Within harmonic transition-state theory on optB88-vdW//rev-vdW-DF2, the reaction CH* → C* + H* on Si-terminated tetragonal WSi2(112) precovered with 4.8 Cl per nm² (1.24 nm² surface supercell) (remark: the same calculation in rev-vdW-DF2 missed its lab check on clean surfaces' barriers; the surface itself rearranges) is found to have a log10 of the forward rate coefficient in s⁻¹ at 200 °C of -5.2, a log10 of the forward rate coefficient in s⁻¹ at 300 °C of -1.9, a log10 of the forward rate coefficient in s⁻¹ at 400 °C of 0.4 and a log10 of the reverse rate constant in s⁻¹ at 300 °C, per site at unit coverages of 7.9. Within transition-state theory on r2SCAN+rVV10, the reaction Zn-O + H2 → Zn-H + H-O of one molecule with one Zn-O bond in Zn2SiO4 with an amorphous structure (single representative site, r(Zn–O) = 1.94 Å, 4 O on the attacked Zn, 1 Si + 2 Zn on the leaving O, angles to the bond 101°/134°) (remark: not checked against measurements; a learned potential made the glass; other bonds change too; reducing the cations instead may be far more favourable; no tunnelling or back reaction) is found to have a log₁₀ A (pre-exponential factor A in s⁻¹, with zero-point correction, 25 °C) of 13.3, a log₁₀ A (pre-exponential factor A in s⁻¹, with zero-point correction, 400 °C) of 12.8 and a log₁₀ A (pre-exponential factor A in s⁻¹, with zero-point correction, 900 °C) of 12.5. An ordered alloy formed by replacing 1 out of every 16 Mo atoms with Li in Mo (Im-3m) (Mo15Li cell in Pm-3m, no net charge, uniaxial-stress tension in [100], other stress components zero) was studied in r2SCAN, where its lateral strain normal to both the tensile axis and [010] at 13.9% elongation equals -3.8 %, its lateral strain normal to both the tensile axis and [010] at 15% elongation equals -4.2 %, its lateral strain normal to both the tensile axis and [010] at 16.2% elongation equals -4.7 % and its lateral strain normal to both the tensile axis and [010] at 17.5% elongation equals -5.3 %. The reaction N-H* + SiH3(NiPr2) → N-SiH3* + HNiPr2 (first ligand exchange) on Si(100)-2×1 surface with one NH2 and one H per dimer and all NH2 groups aligned on one side of the row (1.18 nm² surface cell) was studied in HSE06-D3(BJ)//r2SCAN+rVV10 with a ωB97M-V cluster correction (remark: not checked against measurements), where its adsorption energy E_ads of the reactant (negative = exothermic) equals -0.50 eV, its energy of reaction ΔE_r (reactants and products both separated) equals -0.36 eV, its reaction energy from isolated reactants to adsorbed products (before desorption) equals -0.94 eV and its energy cost of releasing the product molecule from the surface into the gas phase equals 0.58 eV. An ordered monolayer of the thiol C12H26S (R-SH → RS* + H*, R = dodecyl, H* on a surface anion) on bare tetragonal SrTiO3(001), SrO-ended (4.95 molecules per nm², 3 per cell) was studied in rev-vdW-DF2 (remark: protons moved, so the layer isn't quite the equation's product), where its tail gauche bond count equals 0 per cell, its average number of bonds to the surface equals 2 per molecule and its average adsorbate–substrate bond length d(S–Sr) equals 3.10 Å. the first transition state for Al–N bond cleavage in Al(OH)2(H2O)-NHAl(OH)2(H2O) (AlN cluster model) by H2SO4 in water (3 further explicit waters, etchant at 1 mol/L, its parts already together, a path on which the metal first binds the new group; at this point: Al-O forms) was studied in B3LYP-D4/C-PCM, where its interatomic distance r(Al-N) for the bond to the departing group equals 1.888 Å, its absolute value of the imaginary frequency equals 76 cm-1, its Al···O distance for the bond being formed equals 2.683 Å and its angle θ between the incipient bond and the bond to the leaving group (LG) equals 74 deg. Cl-covered Pd(111) at a coverage of 3.8 Cl atoms/nm², starting from the clean surface (surface unit cell of 0.79 nm²) was studied in r2SCAN+rVV10 (remark: its electronic state is in doubt; r2SCAN+rVV10's magnetism here may be an artefact; this method missed its lab check on level shifts), where its electronic work function equals 5.58 eV and its work function change upon surface modification equals 0.33 eV. Within PBEsol on HSE06 geometries, W incorporated on the Al sublattice in wurtzite AlN (q = +1, S = 1, approx. C3v) is found to have an integrated spin density summed over all Al sites of 0.21 electrons, an integrated spin density summed over all N sites of 0.47 electrons and an integrated spin density summed over all W sites of 1.32 electrons. La on Al's site next to Zr on Al's site in alpha-Al2O3 (R-3c) (charge -1, spin 1, about C1 symmetry, nucleus: La with 8 O at 2.16 to 3.06 Å, part of the defect, 2.79 Å from the atom with the most spin) was studied in HSE06, where its net spin within the atom's Voronoi cell equals 0.291 electrons, its integrated s spin density inside the atomic PAW sphere equals 0.004 electrons, its p-orbital spin population in the atom's PAW sphere equals 0.016 electrons, its N_d↑ − N_d↓ in the atom's PAW sphere equals 0.167 electrons and its f-electron spin density integrated over the atomic PAW sphere equals 0.070 electrons. The nearest metal to an H on metal at an O vacancy holding one H (charge +1) in amorphous In-Ga-O with In:Ga = 3:1 was studied in r2SCAN ΔSCF (remark: not checked against measurements; a learned potential made the glass; without the cell's charged background, about 0.2 eV higher per unit of positive charge; some sites aren't minima in HSE06; some sites include a lasting rearrangement of the glass), where its average Ga 2p chemical shift at 10 gallium sites from the mean gallium binding energy in the defect-free film equals 0.17 eV, its Ga 2p BE shift vs. the defect-free film's Ga mean (lowest of 10 Ga sites) equals -0.11 eV, its highest gallium 2p binding-energy shift among the 10 sites occupied by gallium, with that element's mean in the defect-free film taken as zero equals 0.48 eV, its Ga 2p core-level binding energy shift relative to the Ga average in the defect-free film, averaged over the 7 sites bonded to 3 O and 1 H equals 0.18 eV and its Ga 2p core-level binding energy shift relative to the Ga average in the defect-free film, averaged over the 3 sites bonded to 4 O and 1 H equals 0.15 eV. Within rev-vdW-DF2, the band of the O-H stretch of weakly hydrogen-bonded OH bonded to Al and Si (one mode per cell) at the reacting site before the step Al-O-H* + HfCl4 → Al-O-HfCl3* + HCl (earlier: AlMe3 monomer binds at O-H and loses Me as CH4, then H2O replaces the grafted group's Me with OH, releasing CH4 (twice)) on α-cristobalite SiO2(101) slab bearing 4.9 single silanols (≡Si-OH) per square nanometer of surface (1.6 nm² supercell) is found to have a mean bond distance of the stretching bonds of 0.989 Å. the Cl_O defect in a-In-Ga-Zn-O with a cation ratio of In:Ga:Zn = 3:1:1 (at an O site with original In–O bond lengths of 2.06, 2.06 and 2.17 Å) was studied in HISS (remark: a learned potential made the glass; not checked against measurements; one site in one model), where its Fermi level, counted upwards from the conduction band minimum, at which the ion takes two electrons and parts into a neutral O vacancy and a distant ion (charge +1) equals 0.27 eV. A C atom (in CH3; bonded to 3 H, and to Ge of the surface) of the adsorbed product of the step Ge-H* + AlMe2(OiPr) → Ge-Me* + AlHMe(OiPr) on germanium (100) surface in the 2×1 reconstruction with one hydrogen atom bonded to each dimer atom (coverage 0.78 × 10¹⁴ cm⁻²) was studied in r2SCAN ΔSCF on r2SCAN+rVV10 geometries (remark: the product may have lower forms), where its C 1s BE (vs. E_vac of the adsorbate-free surface, one-point calibration to experiment) equals 288.66 eV. An N atom (bonded to O, and to 4 Cu of the surface) of intact adsorbed NO on bare Cu(100) (coverage 0.99 per nm²) was studied in r2SCAN ΔSCF on r2SCAN+rVV10 geometries, where its N 1s binding energy (referenced to the Fermi level, calibrated to one measured line) equals 399.16 eV. La incorporated on the Hf sublattice in monoclinic HfO2 (charge +2, spin 3/2, about C1 symmetry, nucleus: O with 1 O at 2.09 Å and 4 Hf at 2.20 to 2.45 Å, 8.04 Å from the atom with the most spin) was studied in r2SCAN on HSE06 geometries (remark: a lower, rearranged state exists), where its eQV_zz/h at the ¹⁷O nucleus equals -6.56 MHz and its net spin within the atom's Voronoi cell equals 0.425 electrons. the aqueous cleavage of the Si-O bond of SiF2-O in the ring SiF2O(SiH2O) (a cluster model of strained SiO2) by H3PO4 (3 further explicit waters, etchant at 1 mol/L, associative path) was studied in r2SCAN-D4/SMD//B3LYP-D4 (remark: this method missed its lab check; no saddle was found, so a constrained structure stands in for it), where its G(TS1) − G(separated reactants) for Si–O formation at 25 °C equals 30.3 kJ/mol. the breaking of the Si-O bond in a cluster model of SiO2, SiF3-OSiH3, on reaction with F⁻ in the aqueous phase (microsolvated by 6 extra waters, 1 mol/L etchant, associative route) was studied in ωB97M-V/SMD//B3LYP-D4 (remark: this method missed its lab check), where its Gibbs energy of activation at 25 °C taken as the largest increase from the reactants or any preceding minimum equals 30.8 kJ/mol and its log10 of the Eyring rate constant per bond (s⁻¹) at 25 °C and 1 M etchant equals 7.4. N on O's site next to N on O's site in rhombohedral LaAlO3 (R-3c) (in its lowest form at each charge) was studied in DD-r2SCAN (remark: rough, as the host's stress is far from linear; the supercell may bias an open shell's anisotropy; not checked against measurements), where its dE_f/dε_∥ ((001) biaxial strain, tension positive, charge state +2, E_F = E_VBM) equals -261 meV/%, its dE_f/dε for uniaxial stress ∥ [100] (ε > 0 in tension, q = +2, E_F = E_VBM, min. over orientations) equals -79 meV/% and its maximum strain derivative of the defect formation energy over orientations, uniaxial tension along [100], charge state +2, Fermi level at the VBM equals -34 meV/%. Within r2SCAN on HSE06 geometries, N on O's site next to a vacancy of La in hexagonal La2O3 (P-3m1) (charge -3, spin 1/2, on the O site with 6 La at a mean 2.73 Å, about C1 symmetry, nucleus: La with 6 O at 2.28 to 2.84 Å and 1 N at 2.73 Å, 2.73 Å from the atom with the most spin, mean of 2 alike) (remark: the isotropic part lacks core polarization) is found to have an A_iso(¹³⁹La) of -17.4 MHz and an anisotropic ¹³⁹La hyperfine coupling constant b (A∥ = a + 2b) of 3.19 MHz. Within RPBE, fcc Al with Ga in place of Al at its Σ7 (321)[-111] symmetric tilt grain boundary (52-site bicrystal, 4.9 Å wide at its narrowest, GBs every 14 Å, one Ga atom per 0.30 nm² of GB, strained along the GB normal at 0 K with lateral lattice constants fixed, ε = 0 at the pristine bicrystal length, positive = tensile) is found to have a normal stress at 16.5% elongation of 7.3 GPa. Vacancy-mediated migration of Mn in V2AlC (vanadium aluminum carbide) (P63/mmc) (substitutional on the Al site, paired with V_Al) was studied in r2SCAN (remark: this method missed its lab check), where its E_a for diffusion at constant c_v equals 1.04 eV. Ta migration by the vacancy mechanism in ZrB2 (P6/mmm) (on Zr's site, paired with a vacancy of Zr) was studied in RPBE on r2SCAN geometries (remark: not checked against measurements; may not be converged with the cell's size), where its impurity–vacancy binding energy (positive if attractive) equals 0.36 eV. Within r2SCAN, an O atom (bonded to 4 Zn; 3.18 Å from the defect) at an O vacancy holding two H (charge +2; as one H on metal and a hydroxyl; the missing O was bonded to 4 Zn; nearest metals Zn at 1.9 Å, Zn at 1.9 Å, Zn at 2.1 Å, Zn at 3.2 Å and Zn at 3.4 Å) in amorphous In-Zn-O with In:Zn = 1:3 (remark: not checked against measurements; a learned potential made the glass; without the cell's charged background, about 0.2 eV higher per unit of positive charge; with the core hole its sign may differ) is found to have an initial-state O 1s binding energy relative to the average for oxygen in the defect-free film of 0.44 eV and an initial-state ΔBE(O 1s) vs. the same atom without the defect of 0.15 eV. S on Sb's site in zinc-blende GaSb (F-43m) (charge +1, no free-carrier scattering, 1e20 defects/cm³, 300 K, relaxation-time approximation) was studied in PBEsol (partly with r2SCAN force constants) + T-matrix and Boltzmann transport (remark: the same calculation in r2SCAN missed its lab check on dopants that give free carriers; the defect's scattering is probably a little low; the host's gap nearly or wholly closes in this functional), where its ν at 50% cumulative κ_L equals 1.1 THz and its mean free path below which phonons carry 50% of the heat equals 450 nm.